DFT results

hybrid DFT (HSE06) gives NiSi in Pmmn (shear strain of +3% between the [010] and [100] directions) a lowest optical phonon at the zone centre (negative if imaginary) of 180.3 cm⁻¹.
hybrid DFT (HSE06) gives Ti₅Ru₃ in P4/mmm a lowest optical phonon at the zone centre (negative if imaginary) of 89.48 cm⁻¹.
DFT (PBEsol) predicts that LuAlSi₂ in P3̄m1 has a lowest optical phonon at the zone centre (negative if imaginary) of 72.62 cm⁻¹, a resistivity from phonons at 300 K (in the basal plane) of 17.21 μΩ cm, a resistivity from phonons at 300 K (along c) of 64.25 μΩ cm, an electron-phonon coupling constant λ of 0.355 and an electrons' mean free path at 300 K of 9.704 nm.
hybrid DFT (HSE06) predicts that Hf4PtPd in P4/mmm has a lowest optical phonon at the zone centre (negative if imaginary) of 54.90 cm⁻¹.
hybrid DFT (HSE06) predicts that MgCdSTe in P3m1 (+0.5% uniaxial deformation along [0001]) has a lowest optical phonon at the zone centre (negative if imaginary) of 43.25 cm⁻¹.
Stillinger-Weber (force field) predicts that CdZn₃Hg₂S₅Se in Cm has a lowest optical phonon at the zone centre (negative if imaginary) of 54.94 cm⁻¹.
PET-OMat-S (machine-learned potential) gives TaMo5Pt2 in P-4m2 a lowest optical phonon at the zone centre (negative if imaginary) of 72.68 cm⁻¹.
DFT (PBEsol) gives AlVO₄ in F4̄3m ((001) plane strained biaxially by +2%) a lowest optical phonon at the zone centre (negative if imaginary) of 48.50 cm⁻¹.
DFT (PBEsol) gives Cd₂SnO₄ in Pbam ((100) plane strained biaxially by -1.2%) a lowest optical phonon at the zone centre (negative if imaginary) of 74.08 cm⁻¹.
hybrid DFT (HSE06) predicts that BaRh₃B₂ in P6/mmm has a lowest optical phonon at the zone centre (negative if imaginary) of 86.19 cm⁻¹.
DFT (PBEsol) gives Hf₂Ta₂CN₃ in P4mm a lowest optical phonon at the zone centre (negative if imaginary) of 98.66 cm⁻¹.
DFT (PBEsol) gives SiO₂ in Ibam ((010) plane strained biaxially by -1.2%) a lowest optical phonon at the zone centre (negative if imaginary) of -55.78 cm⁻¹, a mean electronic relative permittivity of 2.450 and a long-wavelength refractive index (mean over directions) of 1.565. Experimentally, unstrained SiO2 (amorphous) has an electronic permittivity of 2.13 (293 K, square of refractive index). Experimentally, unstrained SiO2 (amorphous, fused silica) has a refractive index of 1.45 (visible).
r2SCAN+D3(BJ)-ATM predicts that BaMgCu₂V₂O₈ in P3̄ has a lowest optical phonon at the zone centre (negative if imaginary) of 76.16 cm⁻¹, a mean electronic relative permittivity of 5.429 and a long-wavelength refractive index (mean over directions) of 2.330.
r2SCAN+D3(BJ) gives Cd₂Sc₃InO₈ in R3̄m a lowest optical phonon at the zone centre (negative if imaginary) of 105.5 cm⁻¹, a mean electronic relative permittivity of 4.188, a long-wavelength refractive index (mean over directions) of 2.046 and a birefringence (extraordinary less ordinary index) of 0.005.
PET-OMAD-S (machine-learned potential) gives VB₂ in R3̄m (in the unit cell of WB₂) a lowest optical phonon at the zone centre (negative if imaginary) of 253.8 cm⁻¹.
DFT (PBEsol) gives WMoSiGe3 in Cm (-0.5% uniaxial strain along [100]) a lowest optical phonon at the zone centre (negative if imaginary) of 126.8 cm⁻¹.
DFT (r2SCAN) predicts that Ga₅P₄Sb in I4̄m2 has a lowest optical phonon at the zone centre (negative if imaginary) of 58.17 cm⁻¹.
DFT (PBEsol) predicts that AcCuTeO₆ in P312 (shear strain of +3.6% between the [112̄0] and [0001] directions) has a lowest optical phonon at the zone centre (negative if imaginary) of 86.91 cm⁻¹.
MACE-MPA-0 (machine-learned potential) gives BaMgS₂O₈ in P3̄m1 a lowest optical phonon at the zone centre (negative if imaginary) of -79.20 cm⁻¹.
DFT (PBEsol) gives Ti₂Ag in I4/mmm (-0.5% uniaxial deformation along [001]) a lowest optical phonon at the zone centre (negative if imaginary) of 132.8 cm⁻¹.
hybrid DFT (HSE06) predicts that SnGe2O6 in Ima2 (on the lattice of SnSi2O6) has a lowest optical phonon at the zone centre (negative if imaginary) of -109.6 cm⁻¹.
DFT (PBEsol) predicts that Pb2ZrTaO6 in R3m has a lowest optical phonon at the zone centre (negative if imaginary) of -70.18 cm⁻¹.
hybrid DFT (HSE06) gives LaPt₂Al₂ in P4/mmm (in the unit cell of LaPt₂Zn₂) a lowest optical phonon at the zone centre (negative if imaginary) of 92.53 cm⁻¹.
DFT (PBEsol) predicts that Ga₄P₃Sb in Amm2 has a lowest optical phonon at the zone centre (negative if imaginary) of 44.28 cm⁻¹, a mean lattice thermal conductivity at 300 K of 23.28 W/(m K) and a mean lattice thermal conductivity at 300 K with a single isotope of each element of 24.06 W/(m K).